Relaxed structures from a DFT study of these cases:
- H2O adsorbed on a full inhibitor layer of methanesulfonic acid (bound by MeSO3H → CH3SO3* + ½ H2; 5.7 per nm²) on bare Ru(0001)
- the reaction CH3O3S* + H2O → MeSO3H + OH* at a full inhibitor layer of methanesulfonic acid (bound by MeSO3H → CH3SO3* + ½ H2; 5.7 per nm²) on bare Ru(0001)

They can include metastable forms and reference structures, such as a clean host or a free molecule. Learned potentials proposed many of the starting structures, and made any amorphous part.

A slab (C9H29O28Ru100S9), relaxed in r2SCAN+rVV10 with the first 50 atoms held:
175
Lattice="13.485 0 0 -6.7425 11.6784 0 0 0 27.5" pbc="T T F"
Ru 0 1.557 6
Ru 2.697 1.557 6
Ru 5.394 1.557 6
Ru 8.091 1.557 6
Ru 10.788 1.557 6
Ru -1.349 3.893 6
Ru 1.348 3.893 6
Ru 4.045 3.893 6
Ru 6.742 3.893 6
Ru 9.439 3.893 6
Ru -2.697 6.229 6
Ru 0 6.229 6
Ru 2.697 6.229 6
Ru 5.394 6.229 6
Ru 8.091 6.229 6
Ru -4.046 8.564 6
Ru -1.349 8.564 6
Ru 1.348 8.564 6
Ru 4.045 8.564 6
Ru 6.742 8.564 6
Ru -5.394 10.9 6
Ru -2.697 10.9 6
Ru 0 10.9 6
Ru 2.697 10.9 6
Ru 5.394 10.9 6
Ru 1.348 0.779 8.126
Ru 4.045 0.779 8.126
Ru 6.742 0.779 8.126
Ru 9.439 0.779 8.126
Ru 12.136 0.779 8.126
Ru 0 3.114 8.126
Ru 2.697 3.114 8.126
Ru 5.394 3.114 8.126
Ru 8.091 3.114 8.126
Ru 10.788 3.114 8.126
Ru -1.349 5.45 8.126
Ru 1.348 5.45 8.126
Ru 4.045 5.45 8.126
Ru 6.742 5.45 8.126
Ru 9.439 5.45 8.126
Ru -2.697 7.786 8.126
Ru 0 7.786 8.126
Ru 2.697 7.786 8.126
Ru 5.394 7.786 8.126
Ru 8.091 7.786 8.126
Ru -4.046 10.121 8.126
Ru -1.349 10.121 8.126
Ru 1.348 10.121 8.126
Ru 4.045 10.121 8.126
Ru 6.742 10.121 8.126
Ru -1.35 8.569 10.249
Ru -2.69 10.898 10.248
Ru -0.003 10.894 10.249
Ru 0.004 1.554 10.264
Ru 2.698 1.555 10.259
Ru 5.395 1.558 10.257
Ru 8.097 1.553 10.26
Ru 10.786 1.555 10.264
Ru -1.347 3.895 10.262
Ru 1.352 3.889 10.254
Ru 4.045 3.892 10.261
Ru 6.744 3.894 10.261
Ru 9.442 3.895 10.254
Ru -2.695 6.229 10.258
Ru -0.003 6.225 10.259
Ru 2.7 6.227 10.261
Ru 5.395 6.228 10.259
Ru 8.093 6.227 10.26
Ru -4.046 8.563 10.256
Ru 1.351 8.564 10.258
Ru 4.046 8.565 10.26
Ru 6.741 8.564 10.261
Ru -5.394 10.905 10.26
Ru 2.697 10.9 10.26
Ru 5.392 10.899 10.256
Ru 1.353 0.778 12.302
Ru 4.062 0.76 12.284
Ru 6.735 0.764 12.283
Ru 9.442 0.776 12.302
Ru 12.145 0.772 12.291
Ru 0.004 3.121 12.287
Ru 2.702 3.118 12.294
Ru 5.399 3.113 12.294
Ru 8.102 3.115 12.283
Ru 10.783 3.111 12.288
Ru 1.348 5.44 12.282
Ru 4.046 5.438 12.292
Ru 9.435 5.448 12.293
Ru -1.348 5.45 12.299
Ru 6.754 5.452 12.291
Ru -2.687 7.803 12.281
Ru -0.004 7.799 12.285
Ru 2.698 7.782 12.293
Ru 5.388 7.791 12.292
Ru 8.092 7.786 12.293
Ru -4.027 10.119 12.282
Ru -1.346 10.12 12.267
Ru 1.329 10.117 12.286
Ru 4.051 10.115 12.294
Ru 6.738 10.126 12.285
O 3.954 0.813 14.423
O 6.744 0.901 14.432
O 8.01 3.02 14.419
O 10.886 3.001 14.449
O -0.142 3.094 14.446
O 1.316 5.565 14.416
O -2.681 7.679 14.412
O 0.115 7.721 14.435
O -4.145 10.052 14.428
O 6.872 10.09 14.424
O 1.435 10.184 14.426
O 9.448 0.599 14.504
O 1.506 0.868 14.506
O 12.195 0.922 14.46
O 2.754 2.97 14.456
O 5.562 3.039 14.487
O -1.502 5.534 14.495
O 4.199 5.467 14.46
O 6.655 5.567 14.461
O 9.539 5.561 14.452
O 5.341 7.644 14.461
O 2.557 7.676 14.481
O 8.077 7.96 14.486
O 3.902 10.146 14.456
S 2.759 1.554 14.872
S -1.343 2.342 14.851
S 6.791 2.312 14.859
S 5.398 6.226 14.855
S -2.722 6.274 14.868
S 1.314 6.974 14.86
S -5.389 9.387 14.859
S 2.674 10.85 14.873
C 2.876 1.55 16.624
C 6.883 2.28 16.609
C -1.34 2.361 16.611
C 5.398 6.226 16.616
C -2.765 6.391 16.615
C 1.252 6.909 16.608
C -5.396 9.481 16.609
C 2.617 10.755 16.625
H -0.536 1.71 16.949
H 7.871 1.9 16.861
H 11.178 1.996 16.95
H 3.712 2.199 16.88
H -1.174 3.387 16.937
H 5.216 5.207 16.95
H 0.417 6.269 16.886
H -3.759 6.742 16.884
H 4.605 6.893 16.949
H -2.014 7.123 16.917
H 2.762 9.708 16.884
H -5.552 10.527 16.864
H 3.082 0.529 16.957
H 6.132 1.593 16.996
H 1.951 1.951 17.033
H 6.768 3.3 16.968
H 2.187 6.475 16.956
H 6.371 6.579 16.95
H 1.073 7.912 16.993
H 7.263 8.874 16.973
H -4.424 9.164 16.987
H 1.634 11.09 16.964
H 3.43 11.358 17.027
H -2.571 5.415 17.052
O -2.696 10.289 17.88
O -0.731 8.835 18.018
O -0.446 11.258 17.966
S -1.318 10.149 18.337
H -0.857 7.285 18.84
O -0.899 6.359 19.161
H -0.511 6.39 20.038
C -1.405 10.18 20.12
H -1.832 11.132 20.429
H -2.039 9.359 20.451
H -0.398 10.072 20.521

A slab (C9H29O28Ru100S9), relaxed in r2SCAN+rVV10 with the first 50 atoms held:
175
Lattice="13.485 0 0 -6.7425 11.6784 0 0 0 27.5" pbc="T T F"
Ru 0 1.557 6
Ru 2.697 1.557 6
Ru 5.394 1.557 6
Ru 8.091 1.557 6
Ru 10.788 1.557 6
Ru -1.349 3.893 6
Ru 1.348 3.893 6
Ru 4.045 3.893 6
Ru 6.742 3.893 6
Ru 9.439 3.893 6
Ru -2.697 6.229 6
Ru 0 6.229 6
Ru 2.697 6.229 6
Ru 5.394 6.229 6
Ru 8.091 6.229 6
Ru -4.046 8.564 6
Ru -1.349 8.564 6
Ru 1.348 8.564 6
Ru 4.045 8.564 6
Ru 6.742 8.564 6
Ru -5.394 10.9 6
Ru -2.697 10.9 6
Ru 0 10.9 6
Ru 2.697 10.9 6
Ru 5.394 10.9 6
Ru 1.348 0.779 8.126
Ru 4.045 0.779 8.126
Ru 6.742 0.779 8.126
Ru 9.439 0.779 8.126
Ru 12.136 0.779 8.126
Ru 0 3.114 8.126
Ru 2.697 3.114 8.126
Ru 5.394 3.114 8.126
Ru 8.091 3.114 8.126
Ru 10.788 3.114 8.126
Ru -1.349 5.45 8.126
Ru 1.348 5.45 8.126
Ru 4.045 5.45 8.126
Ru 6.742 5.45 8.126
Ru 9.439 5.45 8.126
Ru -2.697 7.786 8.126
Ru 0 7.786 8.126
Ru 2.697 7.786 8.126
Ru 5.394 7.786 8.126
Ru 8.091 7.786 8.126
Ru -4.046 10.121 8.126
Ru -1.349 10.121 8.126
Ru 1.348 10.121 8.126
Ru 4.045 10.121 8.126
Ru 6.742 10.121 8.126
Ru 1.352 3.887 10.245
Ru 9.445 3.896 10.242
Ru 8.092 6.229 10.25
Ru 5.389 10.899 10.247
Ru 0.004 1.554 10.258
Ru 2.701 1.553 10.259
Ru 5.395 1.554 10.259
Ru 8.095 1.551 10.254
Ru 10.786 1.555 10.257
Ru -1.346 3.897 10.258
Ru 4.045 3.892 10.254
Ru 6.743 3.895 10.251
Ru -2.692 6.236 10.261
Ru -0.006 6.231 10.259
Ru 2.702 6.228 10.253
Ru 5.394 6.228 10.254
Ru -4.038 8.562 10.265
Ru -1.349 8.577 10.288
Ru 1.346 8.565 10.268
Ru 4.045 8.564 10.256
Ru 6.741 8.562 10.253
Ru -5.391 10.904 10.257
Ru -2.682 10.893 10.276
Ru -0.01 10.888 10.28
Ru 2.692 10.896 10.261
Ru 1.349 0.78 12.295
Ru 4.055 0.775 12.288
Ru 6.748 0.782 12.285
Ru 9.445 0.778 12.29
Ru 12.145 0.772 12.28
Ru 0.003 3.12 12.279
Ru 2.701 3.121 12.284
Ru 5.399 3.118 12.285
Ru 8.108 3.123 12.259
Ru 10.783 3.109 12.279
Ru -1.347 5.446 12.298
Ru 1.352 5.432 12.255
Ru 4.05 5.437 12.286
Ru 9.433 5.448 12.272
Ru 6.754 5.453 12.28
Ru -2.693 7.792 12.312
Ru 0.004 7.781 12.307
Ru 2.705 7.778 12.289
Ru 5.387 7.789 12.284
Ru 8.087 7.782 12.283
Ru -4.048 10.119 12.286
Ru 1.342 10.114 12.302
Ru 4.053 10.113 12.286
Ru 6.731 10.126 12.264
Ru -1.351 10.128 12.385
O 3.93 0.864 14.422
O 6.814 0.978 14.421
O 2.723 3.008 14.45
O -0.146 3.094 14.447
O 8.044 3.099 14.373
O 1.377 5.475 14.367
O 9.505 5.506 14.404
O -4.238 10.057 14.42
O 6.794 10.077 14.381
O 9.485 0.615 14.485
O 1.484 0.893 14.499
O 12.203 0.914 14.455
O 10.882 2.985 14.453
O 5.583 3.079 14.474
O -1.524 5.477 14.509
O 4.217 5.453 14.471
O 6.67 5.575 14.454
O -2.704 7.614 14.503
O 0.174 7.612 14.499
O 2.604 7.62 14.492
O 5.335 7.641 14.462
O 8.031 7.949 14.465
O 1.489 10.187 14.471
O 3.95 10.155 14.459
O -1.397 10.183 14.684
S -1.342 2.333 14.841
S 6.834 2.386 14.834
S 1.391 6.867 14.848
S 8.014 9.377 14.834
S 2.729 1.592 14.861
S -2.761 6.191 14.872
S 5.411 6.224 14.852
S 2.731 10.873 14.865
S -1.483 10.356 16.138
H 0.535 9.245 16.432
C 2.826 1.594 16.615
C -1.335 2.343 16.605
C 6.977 2.485 16.582
C -2.905 6.11 16.623
C 5.432 6.228 16.616
C 1.466 6.615 16.596
H -0.844 8.138 16.555
C 7.87 9.435 16.583
C 2.732 10.85 16.627
H 2.277 5.905 16.744
O -2.818 10.08 16.696
O -0.938 11.598 16.663
H 7.089 3.544 16.809
C -0.456 9.106 16.848
H 6.863 9.084 16.803
H 2.966 0.56 16.935
H -0.534 1.685 16.938
H 7.877 1.94 16.859
H 11.182 1.984 16.947
H 3.7 2.185 16.882
H -1.163 3.367 16.931
H 10.466 5.059 16.881
H 0.521 6.176 16.911
H 6.394 6.622 16.939
H -3.791 6.672 16.91
H 2.827 9.813 16.942
H -5.493 10.473 16.884
H 1.916 2.046 17.006
H 6.11 2.023 17.041
H 5.297 5.202 16.955
H 4.616 6.862 16.959
H -4.848 8.822 17.044
H 1.787 11.276 16.965
H 3.591 11.424 16.967
H -2.034 6.55 17.101
H 1.65 7.55 17.115
H -0.474 9.235 17.929
H -2.962 9.039 18.052
O -3.135 8.39 18.773
H -3.213 8.932 19.562

A slab (C9H27O27Ru100S9), relaxed in r2SCAN+rVV10 with the first 50 atoms held:
172
Lattice="13.485 0 0 -6.7425 11.6784 0 0 0 27.5" pbc="T T F"
Ru 0 1.557 6
Ru 2.697 1.557 6
Ru 5.394 1.557 6
Ru 8.091 1.557 6
Ru 10.788 1.557 6
Ru -1.349 3.893 6
Ru 1.348 3.893 6
Ru 4.045 3.893 6
Ru 6.742 3.893 6
Ru 9.439 3.893 6
Ru -2.697 6.229 6
Ru 0 6.229 6
Ru 2.697 6.229 6
Ru 5.394 6.229 6
Ru 8.091 6.229 6
Ru -4.046 8.564 6
Ru -1.349 8.564 6
Ru 1.348 8.564 6
Ru 4.045 8.564 6
Ru 6.742 8.564 6
Ru -5.394 10.9 6
Ru -2.697 10.9 6
Ru 0 10.9 6
Ru 2.697 10.9 6
Ru 5.394 10.9 6
Ru 1.348 0.779 8.126
Ru 4.045 0.779 8.126
Ru 6.742 0.779 8.126
Ru 9.439 0.779 8.126
Ru 12.136 0.779 8.126
Ru 0 3.114 8.126
Ru 2.697 3.114 8.126
Ru 5.394 3.114 8.126
Ru 8.091 3.114 8.126
Ru 10.788 3.114 8.126
Ru -1.349 5.45 8.126
Ru 1.348 5.45 8.126
Ru 4.045 5.45 8.126
Ru 6.742 5.45 8.126
Ru 9.439 5.45 8.126
Ru -2.697 7.786 8.126
Ru 0 7.786 8.126
Ru 2.697 7.786 8.126
Ru 5.394 7.786 8.126
Ru 8.091 7.786 8.126
Ru -4.046 10.121 8.126
Ru -1.349 10.121 8.126
Ru 1.348 10.121 8.126
Ru 4.045 10.121 8.126
Ru 6.742 10.121 8.126
Ru 1.353 3.887 10.249
Ru 9.445 3.897 10.244
Ru 4.046 8.563 10.25
Ru 5.39 10.901 10.243
Ru 8.093 1.548 10.259
Ru 0.004 1.555 10.257
Ru 2.704 1.553 10.261
Ru 5.396 1.552 10.267
Ru 10.783 1.555 10.259
Ru -1.346 3.895 10.258
Ru 4.046 3.891 10.256
Ru 6.742 3.895 10.252
Ru -2.694 6.232 10.258
Ru -0.003 6.226 10.256
Ru 2.7 6.227 10.254
Ru 5.395 6.227 10.253
Ru 8.093 6.226 10.253
Ru -4.042 8.564 10.258
Ru -1.35 8.579 10.276
Ru 1.348 8.57 10.264
Ru 6.741 8.561 10.251
Ru -5.391 10.905 10.253
Ru -2.68 10.895 10.28
Ru -0.01 10.89 10.288
Ru 2.689 10.899 10.261
Ru 1.349 0.779 12.291
Ru 4.059 0.772 12.3
Ru 6.746 0.781 12.305
Ru 9.445 0.778 12.3
Ru 12.146 0.772 12.279
Ru 0.004 3.121 12.281
Ru 2.703 3.12 12.289
Ru 5.399 3.121 12.288
Ru 8.109 3.122 12.254
Ru 10.784 3.11 12.279
Ru -1.347 5.446 12.295
Ru 1.353 5.433 12.267
Ru 4.048 5.439 12.286
Ru 9.434 5.446 12.283
Ru 6.754 5.455 12.283
Ru -2.697 7.79 12.288
Ru 0.006 7.781 12.282
Ru 2.704 7.781 12.285
Ru 5.386 7.79 12.28
Ru 8.087 7.784 12.283
Ru -4.051 10.119 12.282
Ru 1.342 10.118 12.311
Ru 4.052 10.113 12.271
Ru 6.728 10.126 12.259
Ru -1.352 10.112 12.392
O 10.885 2.99 14.449
O 8.061 3.121 14.365
O 1.366 5.514 14.393
O 9.523 5.517 14.447
O -2.714 7.637 14.42
O 0.151 7.648 14.403
O -4.252 10.072 14.41
O 3.969 10.139 14.407
O 6.781 10.078 14.375
O 9.51 0.604 14.523
O 1.478 0.887 14.485
O 3.931 0.857 14.461
O 12.208 0.917 14.455
O 6.811 1.012 14.496
O 2.723 3.002 14.465
O -0.144 3.097 14.454
O 5.589 3.112 14.491
O -1.511 5.507 14.5
O 4.205 5.464 14.464
O 6.661 5.587 14.465
O 2.585 7.65 14.474
O 5.327 7.652 14.459
O 8.029 7.956 14.471
O 1.503 10.194 14.51
O -1.386 10.055 14.667
S -1.342 2.335 14.841
S 6.847 2.438 14.844
S 1.352 6.924 14.833
S 8.006 9.386 14.83
S 2.716 1.585 14.865
S -2.741 6.234 14.862
S 5.397 6.236 14.85
S 2.767 10.852 14.871
S -1.493 9.875 16.126
H 5.306 0.494 16.492
H 0.191 11.473 16.493
C 2.753 1.574 16.626
C -1.35 2.338 16.606
C 7.029 2.632 16.592
C 5.398 6.242 16.615
C -2.794 6.32 16.615
C 1.335 6.804 16.584
C 7.86 9.458 16.58
O -2.854 9.842 16.648
C 2.915 10.753 16.626
H 7.241 3.69 16.736
O -0.67 8.8 16.67
H 6.885 9.031 16.811
C -0.826 11.349 16.843
H 2.889 0.539 16.942
H -0.558 1.674 16.945
H 7.882 2.034 16.906
H 11.16 1.981 16.934
H 3.594 2.191 16.938
H -1.175 3.359 16.938
H 2.223 6.239 16.86
H 0.431 6.264 16.857
H 6.359 6.63 16.946
H -3.754 6.759 16.878
H 4.583 6.882 16.947
H -1.983 6.98 16.931
H 2.842 9.701 16.893
H -5.591 10.509 16.859
H 3.898 11.145 16.881
H 1.821 2.004 16.987
H 5.252 5.218 16.953
H -2.711 5.308 17.008
H 1.296 7.804 17.004
H -4.791 8.933 17.031
H 6.128 2.327 17.115
H 2.121 11.322 17.102
H -0.881 11.234 17.926

A slab (C9H27O27Ru100S9), relaxed in r2SCAN+rVV10 with the first 50 atoms held:
172
Lattice="13.485 0 0 -6.7425 11.6784 0 0 0 27.5" pbc="T T F"
Ru 0 1.557 6
Ru 2.697 1.557 6
Ru 5.394 1.557 6
Ru 8.091 1.557 6
Ru 10.788 1.557 6
Ru -1.349 3.893 6
Ru 1.348 3.893 6
Ru 4.045 3.893 6
Ru 6.742 3.893 6
Ru 9.439 3.893 6
Ru -2.697 6.229 6
Ru 0 6.229 6
Ru 2.697 6.229 6
Ru 5.394 6.229 6
Ru 8.091 6.229 6
Ru -4.046 8.564 6
Ru -1.349 8.564 6
Ru 1.348 8.564 6
Ru 4.045 8.564 6
Ru 6.742 8.564 6
Ru -5.394 10.9 6
Ru -2.697 10.9 6
Ru 0 10.9 6
Ru 2.697 10.9 6
Ru 5.394 10.9 6
Ru 1.348 0.779 8.126
Ru 4.045 0.779 8.126
Ru 6.742 0.779 8.126
Ru 9.439 0.779 8.126
Ru 12.136 0.779 8.126
Ru 0 3.114 8.126
Ru 2.697 3.114 8.126
Ru 5.394 3.114 8.126
Ru 8.091 3.114 8.126
Ru 10.788 3.114 8.126
Ru -1.349 5.45 8.126
Ru 1.348 5.45 8.126
Ru 4.045 5.45 8.126
Ru 6.742 5.45 8.126
Ru 9.439 5.45 8.126
Ru -2.697 7.786 8.126
Ru 0 7.786 8.126
Ru 2.697 7.786 8.126
Ru 5.394 7.786 8.126
Ru 8.091 7.786 8.126
Ru -4.046 10.121 8.126
Ru -1.349 10.121 8.126
Ru 1.348 10.121 8.126
Ru 4.045 10.121 8.126
Ru 6.742 10.121 8.126
Ru -1.351 8.569 10.249
Ru -2.69 10.898 10.248
Ru -0.003 10.894 10.248
Ru 0.004 1.554 10.263
Ru 2.698 1.555 10.259
Ru 5.394 1.558 10.257
Ru 8.097 1.554 10.259
Ru 10.785 1.555 10.263
Ru -1.348 3.895 10.263
Ru 1.352 3.89 10.255
Ru 4.045 3.892 10.261
Ru 6.744 3.894 10.261
Ru 9.442 3.895 10.255
Ru -2.695 6.229 10.259
Ru -0.003 6.224 10.259
Ru 2.699 6.226 10.262
Ru 5.395 6.228 10.259
Ru 8.093 6.226 10.26
Ru -4.046 8.562 10.257
Ru 1.351 8.563 10.257
Ru 4.047 8.565 10.26
Ru 6.741 8.563 10.261
Ru -5.394 10.905 10.26
Ru 2.697 10.9 10.259
Ru 5.393 10.898 10.255
Ru 1.353 0.777 12.302
Ru 4.062 0.761 12.283
Ru 6.735 0.765 12.281
Ru 9.442 0.776 12.302
Ru 12.145 0.771 12.288
Ru 0.004 3.121 12.288
Ru 2.702 3.118 12.295
Ru 5.398 3.113 12.294
Ru 8.102 3.116 12.284
Ru 10.782 3.11 12.289
Ru -1.347 5.45 12.301
Ru 1.348 5.44 12.284
Ru 4.046 5.438 12.292
Ru 9.436 5.448 12.294
Ru 6.754 5.452 12.291
Ru -2.687 7.803 12.284
Ru -0.004 7.798 12.282
Ru 2.698 7.783 12.293
Ru 5.388 7.791 12.292
Ru 8.092 7.786 12.293
Ru -4.028 10.118 12.281
Ru -1.346 10.12 12.267
Ru 1.33 10.117 12.284
Ru 4.051 10.115 12.294
Ru 6.738 10.125 12.284
O 3.954 0.814 14.42
O 6.743 0.899 14.425
O 8.007 3.018 14.421
O 1.315 5.57 14.422
O -2.678 7.68 14.421
O 0.111 7.726 14.425
O -4.145 10.053 14.425
O 6.872 10.089 14.422
O 1.434 10.183 14.42
O 9.446 0.598 14.505
O 1.506 0.867 14.505
O 12.194 0.915 14.452
O 2.752 2.969 14.454
O 5.56 3.037 14.486
O 10.886 2.996 14.452
O -0.143 3.088 14.451
O -1.5 5.534 14.504
O 4.198 5.468 14.461
O 6.654 5.566 14.461
O 9.541 5.562 14.453
O 5.341 7.644 14.461
O 2.555 7.68 14.486
O 8.079 7.96 14.487
O 3.901 10.146 14.454
S -1.344 2.333 14.848
S 2.759 1.553 14.873
S 6.788 2.308 14.858
S 5.398 6.226 14.855
S -2.721 6.276 14.872
S 1.309 6.982 14.858
S -5.388 9.388 14.859
S 2.671 10.848 14.872
C 2.878 1.549 16.623
C -1.343 2.333 16.609
C 6.874 2.263 16.608
C 5.398 6.225 16.616
C -2.779 6.378 16.623
C 1.227 6.931 16.608
C -5.392 9.484 16.608
C 2.609 10.746 16.623
H -0.553 1.663 16.941
H 7.872 1.91 16.86
H 11.167 1.985 16.942
H 3.697 2.219 16.878
H -1.157 3.352 16.941
H 5.202 5.208 16.949
H 0.422 6.243 16.861
H -3.77 6.749 16.878
H 2.784 9.702 16.878
H -5.582 10.525 16.862
H 3.111 0.533 16.957
H 6.144 1.545 16.982
H 1.942 1.926 17.032
H 6.724 3.275 16.977
H -2.635 5.379 17.03
H 2.178 6.554 16.978
H 6.376 6.564 16.95
H 4.615 6.903 16.95
H -2.018 7.089 16.959
H 0.971 7.922 16.982
H 7.29 8.85 16.977
H -4.406 9.207 16.983
H 1.612 11.049 16.956
H 3.401 11.371 17.031
O -0.878 8.784 17.839
O -0.432 11.191 17.821
O -2.74 10.374 17.854
S -1.346 10.119 18.217
C -1.322 10.128 20.004
H -0.304 9.939 20.339
H -1.989 9.347 20.365
H -1.659 11.103 20.351

A slab (C8H25O25Ru100S8), relaxed in r2SCAN+rVV10 with the first 50 atoms held:
166
Lattice="13.485 0 0 -6.7425 11.6784 0 0 0 27.5" pbc="T T F"
Ru 0 1.557 6
Ru 2.697 1.557 6
Ru 5.394 1.557 6
Ru 8.091 1.557 6
Ru 10.788 1.557 6
Ru -1.349 3.893 6
Ru 1.348 3.893 6
Ru 4.045 3.893 6
Ru 6.742 3.893 6
Ru 9.439 3.893 6
Ru -2.697 6.229 6
Ru 0 6.229 6
Ru 2.697 6.229 6
Ru 5.394 6.229 6
Ru 8.091 6.229 6
Ru -4.046 8.564 6
Ru -1.349 8.564 6
Ru 1.348 8.564 6
Ru 4.045 8.564 6
Ru 6.742 8.564 6
Ru -5.394 10.9 6
Ru -2.697 10.9 6
Ru 0 10.9 6
Ru 2.697 10.9 6
Ru 5.394 10.9 6
Ru 1.348 0.779 8.126
Ru 4.045 0.779 8.126
Ru 6.742 0.779 8.126
Ru 9.439 0.779 8.126
Ru 12.136 0.779 8.126
Ru 0 3.114 8.126
Ru 2.697 3.114 8.126
Ru 5.394 3.114 8.126
Ru 8.091 3.114 8.126
Ru 10.788 3.114 8.126
Ru -1.349 5.45 8.126
Ru 1.348 5.45 8.126
Ru 4.045 5.45 8.126
Ru 6.742 5.45 8.126
Ru 9.439 5.45 8.126
Ru -2.697 7.786 8.126
Ru 0 7.786 8.126
Ru 2.697 7.786 8.126
Ru 5.394 7.786 8.126
Ru 8.091 7.786 8.126
Ru -4.046 10.121 8.126
Ru -1.349 10.121 8.126
Ru 1.348 10.121 8.126
Ru 4.045 10.121 8.126
Ru 6.742 10.121 8.126
Ru -0.004 6.224 10.238
Ru 2.701 6.224 10.243
Ru 1.346 8.575 10.237
Ru 5.397 10.901 10.246
Ru 0.006 1.556 10.261
Ru 2.703 1.555 10.265
Ru 5.396 1.554 10.266
Ru 8.095 1.551 10.264
Ru 10.786 1.554 10.262
Ru -1.345 3.891 10.26
Ru 1.354 3.895 10.268
Ru 4.044 3.891 10.261
Ru 6.744 3.896 10.261
Ru 9.443 3.893 10.251
Ru -2.697 6.229 10.255
Ru 5.395 6.228 10.261
Ru 8.09 6.224 10.26
Ru -4.045 8.563 10.259
Ru -1.354 8.575 10.264
Ru 4.046 8.559 10.253
Ru 6.741 8.561 10.259
Ru -5.39 10.904 10.259
Ru -2.682 10.897 10.274
Ru -0.008 10.893 10.279
Ru 2.695 10.901 10.26
Ru 1.352 0.779 12.297
Ru 4.06 0.77 12.301
Ru 6.746 0.774 12.299
Ru 9.448 0.773 12.304
Ru 12.15 0.773 12.284
Ru 0.01 3.131 12.292
Ru 2.701 3.13 12.299
Ru 5.396 3.12 12.291
Ru 8.107 3.118 12.274
Ru 10.787 3.107 12.286
Ru -1.338 5.446 12.287
Ru 4.034 5.443 12.289
Ru 9.437 5.44 12.287
Ru 1.338 5.494 12.283
Ru 6.743 5.457 12.298
Ru -2.688 7.78 12.28
Ru 0.056 7.758 12.259
Ru 2.645 7.772 12.269
Ru 5.372 7.791 12.291
Ru 8.087 7.778 12.292
Ru -4.039 10.116 12.284
Ru 1.351 10.116 12.302
Ru 4.06 10.106 12.268
Ru 6.737 10.124 12.276
Ru -1.332 10.092 12.362
O 1.308 7.093 13.86
O 8.032 3.083 14.413
O 9.586 5.473 14.446
O -2.701 7.607 14.408
O -4.19 10.048 14.429
O 4.03 10.117 14.405
O 6.834 10.075 14.418
O 9.511 0.557 14.541
O 3.941 0.848 14.473
O 1.491 0.88 14.506
O 12.218 0.917 14.46
O 6.778 0.967 14.484
O 2.73 3 14.475
O 10.901 2.993 14.465
O -0.128 3.097 14.472
O 5.566 3.086 14.494
O -1.426 5.534 14.466
O 4.093 5.515 14.46
O 6.565 5.593 14.49
O 5.251 7.67 14.491
O 8.048 7.943 14.489
O -1.348 10.023 14.528
O 1.582 10.095 14.502
H 0.928 7.455 14.688
S 8.059 9.372 14.849
S 2.731 1.582 14.873
S -1.327 2.334 14.854
S 6.811 2.39 14.854
S -2.684 6.205 14.852
S 5.304 6.249 14.869
S 2.817 10.804 14.876
O -0.219 8.353 15.938
S -1.161 9.471 15.885
H 0.386 11.217 16.247
C 2.782 1.597 16.636
C -1.333 2.321 16.619
C 6.927 2.48 16.612
C -2.705 6.213 16.606
C 5.27 6.215 16.632
O -2.396 9.224 16.614
C -5.458 9.457 16.603
C 2.98 10.696 16.633
C -0.454 10.819 16.798
H -0.531 1.663 16.948
H 7.814 1.926 16.912
H 11.184 1.946 16.945
H 3.646 2.191 16.928
H 7.039 3.534 16.859
H -2.77 5.173 16.922
H 5.169 5.175 16.937
H -1.795 6.706 16.942
H -3.58 6.776 16.92
H 7.175 8.873 16.946
H 2.772 9.666 16.916
H -5.593 10.506 16.862
H 4.011 10.963 16.859
H -1.237 11.571 16.87
H 2.882 0.567 16.977
H 1.869 2.062 17.001
H -1.168 3.34 16.963
H 6.203 6.64 16.997
H 4.41 6.794 16.962
H -4.5 9.091 16.968
H 6.034 2.054 17.062
H 2.281 11.371 17.117
H -0.181 10.447 17.785
